Q: What does r²SCAN give for Pb3GeSi6 (R3m)?
A: The ΔEf is 0.33 eV/atom.

Task: estimate the GGA-PBEsol result for BaCaOsO6 (P3) (remark: doubtful: two programs disagree under PBEsol).
Answer: theoretical band gap 1.18 eV

Q: What does TM give for HfInN2 (P4/mmm)?
A: The D(E) averaged from about 0.4 eV below to about 0.4 eV above EF is 0.279 states/eV per atom and the mixing enthalpy with respect to Fm-3m HfN and Fm-3m InN is 198.2 meV atom⁻¹.

Task: estimate the r²SCAN result for Cr3Si (Pm-3n) (ε_biax = -3.6% in the (001) plane, all other strains zero).
Answer: D(E) averaged from about 0.2 eV below to about 0.2 eV above EF 0.585 states/eV per atom, E(ε) − E(0) 67.22 meV atom⁻¹ and average in-plane stress (σxx + σyy)/2 (tensile > 0) -29.13 GPa

Q: What does r²SCAN give for BaIrRhO6 (P312) (+1% axial strain in the [0001] direction) (remark: doubtful)?
A: The minimum first-shell distance around Ir is 1.928 Å and the d_max from Ir to its first coordination shell is 1.928 Å.

Task: estimate the GGA-PBEsol result for MgCdS2 (R3m) (external pressure of 1.5 GPa).
Answer: atomic volume 23.1 Å³ per atom

Q: What does HSE03+SOC give for Pt3Ir3GeSi2 (P-62m)?
A: The D(E) averaged from about 0.2 eV below to about 0.2 eV above EF is 0.547 states/eV per atom.

Task: estimate the GGA-PBEsol result for Ru2PtNi (Cmmm) (ε_biax = +0.8% in the (100) plane).
Answer: atomic volume 13.3 Å³ per atom

Q: What does PET-MAD-S 1.6 (machine-learned potential) give for Sn2Ge2SSe2Te (Pmm2)?
A: The ΔEf is -0.22 eV/atom.

Q: What does PBEsol+DMFT give for HfWNbC3 (I4mm)?
A: The maximum dynamically screened moment of a d shell in the paramagnetic state is 0.040 μ_B, the maximum equal-time d-shell moment is 1.654 μ_B and the ratio of the quasiparticle effective mass to the band mass is 1.018.

Q: What does LDA give for NaBO2 (Cmc21) (under uniaxial strain of +3% in the [010] direction, other dimensions fixed) (remark: doubtful: it relaxed to a cell whose proportions differ from the given one's by over 8%)?
A: The theoretical band gap is 4.40 eV.

Q: What does r2SCAN+D3(BJ) give for Sc3Al2GaN6 (P3m1) (remark: without LO-TO splitting)?
A: The highest Γ-point phonon frequency is 804 cm-1.

Q: What does HISS give for CrNi2 (Immm) (cell parameters taken from MoNi2)?
A: The theoretical band gap is 0.00 eV.

Q: What does GGA-PBEsol give for Tl2CdZnF6 (P4/mmm) (external pressure of 4 GPa) (remark: without LO-TO splitting)?
A: The highest Γ-point phonon frequency is 538 cm-1.

Task: estimate the r²SCAN result for KTaN2 (I-42d).
Answer: lowest optical phonon frequency at Γ (imaginary shown as negative) 81.16 cm-1, lattice thermal conductivity at 300 K, averaged over x, y and z 2.573 W/m-K, lattice thermal conductivity perpendicular to the c axis at 300 K 2.844 W/m-K, lattice thermal conductivity in the c direction at 300 K 2.033 W/m-K and isotopically pure lattice thermal conductivity κ_pure at 300 K, averaged over x, y and z 2.578 W/m-K

Task: estimate the LDA result for Ge2SSe3 (P-3m1) (remark: doubtful: it includes the strain energy of another functional's geometry).
Answer: ΔEf -0.18 eV/atom

Task: estimate the PET-OMat-S (machine-learned potential) result for CdSiBi2 (I-42d) (+1% axial strain in the [100] direction) (remark: without LO-TO splitting).
Answer: highest Γ-point phonon frequency 279 cm-1

Task: estimate the r²SCAN result for Ga2SiO5 (Pnnm) (remark: doubtful).
Answer: mh* (harmonic average over directions) 4.598 m_0

Q: What does r²SCAN give for hcp Rh (P63/mmc) (external pressure of 12 GPa) (remark: doubtful)?
A: The average Fermi velocity is 4.133 10⁵ m/s.

Q: What does PET-OMAD-S (machine-learned potential) give for NbSi5Mo2Ru4 (I4/mmm)?
A: The ΔEf is -0.52 eV/atom.

Q: What does HSE give for TaW3Mo4 (Pmm2)?
A: The ΔEf is 0.10 eV/atom.

Q: What does PBEsol+SOC give for CuTaAl6 (P4/mmm) (cell parameters taken from TiTaAl6)?
A: The D(E) averaged from about 0.2 eV below to about 0.2 eV above EF is 0.514 states/eV per atom.

Task: estimate the MS-B86bl result for SrCaPb2TeS3 (Pm) (cell parameters taken from SrCaSn2TeS3).
Answer: theoretical band gap 1.86 eV

Task: estimate the HLE17 result for Ru2Co2PtNi (P4/mmm) (remark: doubtful).
Answer: theoretical band gap 0.00 eV

Q: What does PET-OMat-S (machine-learned potential) give for CoPd5 (P-62m)?
A: The lowest optical phonon frequency at Γ (imaginary shown as negative) is 91.84 cm-1.

Q: What does HSE give for Mn2N (P63/mmc) (external pressure of 4 GPa)?
A: The lowest optical phonon frequency at Γ (imaginary shown as negative) is 171.3 cm-1.

Task: estimate the HSE result for B2AsSb (P-4m2) (-1.5% axial strain in the [001] direction).
Answer: theoretical band gap 1.29 eV

Q: What does SevenNet-l3i5+D3(BJ) (machine-learned potential) give for In2TeS (P1)?
A: The highest Γ-point phonon frequency of the simulation cell is 245.3 cm-1.

Task: estimate the LDA result for Ba2Cu (P-3m1).
Answer: ΔEf 0.09 eV/atom

Q: What does HSE give for W3TiC4 (Cmmm)?
A: The theoretical band gap is 0.00 eV.

Q: What does SevenNet-0+D3(BJ) (machine-learned potential) give for ThOF2 (Pmmn) (remark: without LO-TO splitting)?
A: The highest Γ-point phonon frequency is 535 cm-1.

Q: What does GGA-PBEsol give for Cd2BeS2Te (I-4m2)?
A: The bulk modulus B is 61 GPa.